r2SCAN+SOC gives a Si-for-vanadium substitution (Si_V) in A15 GeV₃ (1 out of 24) a substitution energy of 0.1 eV.